Computed values

a-In₀.₇Lu₀.₃O₀.₉₁N₀.₃₉/GaN gate stack | r2SCAN with hybrid band edges (remark: a learned potential made the glass; this method failed a lab check: barrier for electrons) | conduction-edge offset (In₀.₇Lu₀.₃O₀.₉₁N₀.₃₉ relative to GaN): -1.301 eV
NbRu(101)/AgAlO₂(101̄0) interface | r2SCAN+rVV10 | shortest interfacial contact distance: 1.93 Å | interfacial dipole: -0.22 eV
MgZnO (Mg content 18.75%)/Mg₀.₁₂₅Cd₀.₁₂₅Zn₀.₇₅O heterostructure (substrate: ZnO(101̄0)) | HSE06 with spin–orbit coupling (remark: this method failed a lab check: barrier for holes) | valence band offset Ev(Mg₀.₁₈₇₅Zn₀.₈₁₂₅O) − Ev(Mg₀.₁₂₅Cd₀.₁₂₅Zn₀.₇₅O): -0.073 eV
In₃Be–a-ZrO₂ interface | r2SCAN with HSE06 band edges (remark: a learned potential made the glass; doubtful) | p-type Schottky barrier: 4.123 eV
1L-SnS₂/Nb(100) | r2SCAN+rVV10 (remark: the sheet didn't stay whole) | unrelaxed W_sep: 9.561 J/m² | monolayer–substrate separation: 1.005 Å | contact work function: 3.658 eV | E_vac(with sheet) − E_vac(without sheet): 1.633 eV
GaSb/MgSTe (Te content 56.25%) heterostructure (substrate: GaSb(110)) | HSE06 with spin–orbit coupling | valence band offset Ev(GaSb) − Ev(MgS₀.₄₃₇₅Te₀.₅₆₂₅): 1.765 eV | calculated band gap of GaSb: 0.593 eV | calculated band gap of MgS₀.₄₃₇₅Te₀.₅₆₂₅: 2.817 eV
BeTe(110)/AlInN₂(100) [wurtzite (11-20)] | r2SCAN+rVV10 with HSE06 band edges | valence band offset Ev(BeTe) − Ev(AlInN₂): 0.85 eV | conduction band offset Ec(BeTe) − Ec(AlInN₂): 0.72 eV
YSi–AlP(110) interface | r2SCAN with HSE06 band edges (remark: this method failed a lab check: a barrier's change between two contacts on one III–V crystal; this method failed a lab check: a barrier's change between two nitrides or other such compounds on Si or Ge) | n-type Schottky barrier: 0.63 eV | p-type Schottky barrier: 1.63 eV